Computed values

With PBE, we obtain for orthorhombic ordered Mo₅Ge₁.₅Si₁.₅ (Fmm2) (uniaxial strain ∥ [100]: -2.4%, transverse dimensions constant) a mean nearest-neighbour distance of 2.519 angstrom, a smallest first-neighbour distance of germanium of 2.558 angstrom and a largest Ge–ligand distance in the first coordination shell of 2.794 angstrom.
With PBE, we obtain for tetragonal NiPb₃P₄ (I4̄2m) (+2% equibiaxial strain in (100), other strain components zero) a mean nearest-neighbour distance of 2.415 angstrom, a smallest first-neighbour distance of lead of 2.750 angstrom and a largest Pb–ligand distance in the first coordination shell of 2.782 angstrom.
With PBE+D3(BJ), we obtain for Al4TeSeS2 (P3m1) (on the lattice of Ga4TeSeS2) a mean nearest-neighbour distance of 2.444 angstrom and an average of the 4 shortest interatomic distances from the Al site of 2.476 angstrom.
Calculations on monoclinic HfTaTiVSi₈ (Cm) (uniaxial strain ∥ [010]: +2%, transverse dimensions constant) with PBEsol yield a mean nearest-neighbour distance of 2.508 angstrom, a smallest first-neighbour distance of silicon of 2.358 angstrom and a largest Si–ligand distance in the first coordination shell of 2.877 angstrom.
Calculations on GaCdInO4 (R3m) (on the lattice of ScCdInO4) with r2SCAN yield a mean nearest-neighbour distance of 2.091 angstrom and an average of the 5 shortest interatomic distances from the Ga site of 1.993 angstrom.
With PBE, we obtain for a 2D form of FeI₂ (biaxially strained in plane by +1%) (remark: not the ground state) a mean nearest-neighbour distance of 2.837 angstrom, a vertical distance between the top and bottom atoms of 3.196 angstrom, a smallest first-neighbour distance of iron of 2.837 angstrom and a largest Fe–ligand distance in the first coordination shell of 2.837 angstrom.
With PBEsol, we obtain for a 2D form of SnS (biaxially strained in plane by -0.75%) a mean nearest-neighbour distance of 2.557 angstrom, a vertical distance between the top and bottom atoms of 2.880 angstrom, a smallest first-neighbour distance of sulfur of 2.557 angstrom and a largest S–ligand distance in the first coordination shell of 2.951 angstrom.
Calculations on tetragonal TiNbCo₄Al₂ (P4̄m2) (+1% equibiaxial strain in (001), other strain components zero) with PBE yield a mean nearest-neighbour distance of 2.546 angstrom, a smallest first-neighbour distance of cobalt of 2.546 angstrom and a largest Co–ligand distance in the first coordination shell of 2.743 angstrom.
Calculations on Fe4PtNi3 (P4/mmm) (+2.25% shear strain between [001] and [110]) with PBEsol yield a mean nearest-neighbour distance of 2.477 angstrom, a smallest first-neighbour distance of nickel of 2.461 angstrom and a largest Ni–ligand distance in the first coordination shell of 2.609 angstrom.
Calculations on hexagonal K3Bi (P63/mmc) (on the lattice of K3Sb) with PBE yield a mean nearest-neighbour distance of 3.561 angstrom and an average of the 11 shortest interatomic distances from the Bi site of 3.781 angstrom.
Calculations on Ga4PAs3 (I-42m) (on the lattice of In4PAs3) with r2SCAN yield a mean nearest-neighbour distance of 2.595 angstrom and an average of the 4 shortest interatomic distances from the Ga site of 2.623 angstrom.
With PBEsol, we obtain for tetragonal GeScInSe₄ (I4̄m2) (uniaxial strain ∥ [001]: -3%, transverse dimensions constant) a mean nearest-neighbour distance of 2.645 angstrom, a smallest first-neighbour distance of indium of 2.699 angstrom and a largest In–ligand distance in the first coordination shell of 2.737 angstrom.
Calculations on Ba3Ge2 (P43212) (on the lattice of Ba3Sn2) with PBEsol yield a mean nearest-neighbour distance of 3.165 angstrom and a mean first-shell distance at the Ge site of 2.654 angstrom.
Calculations on AlN (keeping the NbN lattice) with PBE yield a mean nearest-neighbour distance of 1.903 angstrom and an average of the 4 shortest interatomic distances from the Al site of 2.057 angstrom.
With PBE, we obtain for CoF3 (R-3c) (+1.8% shear strain between [11-20] and [0001]) a mean nearest-neighbour distance of 1.891 angstrom, a smallest first-neighbour distance of cobalt of 1.886 angstrom and a largest Co–ligand distance in the first coordination shell of 1.902 angstrom.
Calculations on a 2D form of Ga₂S₃ with PBE yield a mean nearest-neighbour distance of 2.422 angstrom, a vertical distance between the top and bottom atoms of 5.726 angstrom, a cell parameter a of 3.566 angstrom and an average of the 6 shortest interatomic distances from the Ga site of 2.518 angstrom.